YCo₄Sn₂Ge₄ (I4̄2m), (001) face, film thickness 12.5 Å by DFT-r2SCAN -> density of states within about 0.2 eV of the Fermi level 0.604 states/eV per atom
CaAl4 (I4/mmm), (100) surface, 8.6 Å film by DFT-PBEsol -> work function 3.95 eV
BaGaP2O8 (C2/m) by TASK (remark: doubtful: the average over energy may be far from the value at the Fermi level itself, and can even change the other way) -> density of states within about 0.4 eV of the Fermi level 0.699 states/eV per atom
Rh2NiZn4 (I4/mmm), Ga substituting for Zn, 1 in 16 by DFT-PBEsol -> density of states within about 0.4 eV of the Fermi level 0.262 states/eV per atom
K₂HgTe₂ (C2/m), (010) face, film thickness 10.6 Å by SG4 -> electron affinity 2.83 eV
ScCo₄Sn₂Ge₄ (I4̄2m), (001) face, film thickness 12.4 Å by MS0 -> work function 4.88 eV
ZnHgSSe (Cc) by DFT-HSE06 (remark: doubtful: it includes the strain energy of another functional's geometry) -> energy of mixing from Hg2SSe and Zn2SSe in the I-42d structure 6.012 meV/atom
Na₁₆Ba₆N (Im3̄m), neutral H interstitial defect, 46 atoms/cell by vdW-DF-cx -> density of states within about 0.4 eV of the Fermi level 0.710 states/eV per atom